Calculated properties

## Hf₆In₅Sb(010) surface in Cmmm, orthorhombic, 13.2-Å-thick slab
AM05 results
remark: doubtful: it includes the strain energy of another functional's geometry
surface energy: 1.47 J/m2

## Ga2AsSb in P1, Sn substituting for Ga (site 4 of 4), 1 in 16
DFT-LDA results
calculated gap between filled and empty levels: 0.000 eV

## IrO₄Ti in Pmn2₁, orthorhombic, neutral antisite titanium on the iridium sublattice (Ti_Ir), 48-site supercell, all Δμ = 0 relative to the elemental phases
PET-MAD-S 1.6 (machine-learned potential) results
defect formation energy: -7.00 eV

## Y3CuAl3 in P-1, neutral Cu vacancy, 28-atom cell, from the pure elements
BEEF-vdW results
remark: doubtful: it includes the strain energy of another functional's geometry
defect formation energy: 1.81 eV

## Nb2Ta3Al in R-3m
mBEEF results
density of states within about 0.4 eV of the Fermi level: 0.849 states/eV per atom

## Ge₃S₂Se in P2₁/m, monoclinic, tellurium substituting for sulfur (Te_S) (site 2 of 2), substituted fraction x = 1/8
optB88-vdW results
substitution energy: 0.80 eV

## Ca₂GdLi₄Pb₄Y in C2/m, monoclinic
DFT (PBEsol) results
energy of mixing from CaYLi2Pb2 and CaGdLi2Pb2 in the P-3m1 structure: 0.115 meV/atom
Poisson's ratio (Hill average): 0.187
longitudinal speed of sound in a polycrystal: 3.436 km/s
transverse speed of sound in a polycrystal: 2.132 km/s
elastic Debye temperature: 241.1 K

## Co₃NiP₄ in Pm, monoclinic, neutral vacancy on the phosphorus sublattice (V_P) (next to 5 Co and 1 Ni), 32-site supercell, all Δμ = 0 relative to the elemental phases
SevenNet-0 (machine-learned potential) results
defect formation energy: 1.82 eV

## BiGa₂S₄Sb in P2/m, monoclinic
PET-OMat-S (machine-learned potential) results
energy of mixing from GaBiS2 and GaSbS2 in the R-3m structure: 2.013 meV/atom

## half-Heusler CoSnTa in F4̄3m, cubic
DFT (PBEsol) results
bulk modulus: 182 GPa

## AlBi₂In₂P in I4̄m2, tetragonal
rev-vdW-DF2 results
calculated band gap: 0.00 eV

## NbO, (110)-oriented slab, approximately 10 Å thick, with Sb on the outermost Nb sites
DFT-LDA results
density of states within about 0.2 eV of the Fermi level: 0.542 states/eV per atom

## Ge4Si in C2/m, (100) surface, 5.7 Å film, hydrogen-capped
DFT (PBEsol) results
electron affinity: 3.30 eV

## GaMgPd(100) surface in Pnma, orthorhombic, 8.7-Å-thick slab
DFT (r2SCAN) results
density of states within about 0.2 eV of the Fermi level: 0.437 states/eV per atom

## Nb2AlC MAX phase in P63/mmc, Ag substituting for Al, 12.5% Ag
DFT (r2SCAN) results
density of states within about 0.4 eV of the Fermi level: 0.393 states/eV per atom

## MgScPd4Sn2 in R-3m
PET-OMat-S (machine-learned potential) results
energy of formation: -0.77 eV/atom

## RbLuO2 in P63/mmc, neutral Lu vacancy, 32-atom cell, from the pure elements
PET-OMat-S (machine-learned potential) results
defect formation energy: 12.19 eV

## FeNi(110) surface in I4₁/amd, tetragonal, 9.9-Å-thick slab
hybrid DFT (HSE06) results
net moment: 2.04 μB/atom

## B₂Nb₃ in P4/mbm, tetragonal, aluminum substituting for niobium (Al_Nb) (6-fold site), substituted fraction x = 1/18
DFT (r2SCAN) results
lattice constant a: 6.198 Å
lattice constant c: 3.292 Å
mean distance from the doped site to its 6 nearest neighbours: 2.492 Å
change in volume per atom: -0.363 %

## CaHgP₂Sr(100) surface in Cmc2₁, orthorhombic, 8.5-Å-thick slab
vdW-DF-C09 results
ionization energy: 3.76 eV

## Al₃Ca₂MgZn₄ in P4̄m2, tetragonal, neutral antisite zinc on the aluminum sublattice (Zn_Al) (5-fold site), simulation box of 30 atoms
rev-vdW-DF2 results
density of states within about 0.4 eV of the Fermi level: 0.442 states/eV per atom

## BaLa₄ in I4/mmm, tetragonal
r2SCAN+SOC results
remark: doubtful: it includes the strain energy of another functional's geometry
energy of formation: 0.07 eV/atom

## AgK₂S₄V(010) surface in Fddd, orthorhombic, 16.1-Å-thick slab
DFT (PBEsol) results
ionization energy: 4.82 eV

## AlV₃W₂ in P4/mmm, tetragonal, neutral antisite vanadium on the aluminum sublattice, 24-site supercell, all Δμ = 0 relative to the elemental phases
vdW-DF3-opt1 results
remark: doubtful: it includes the strain energy of another functional's geometry
defect formation energy: 0.58 eV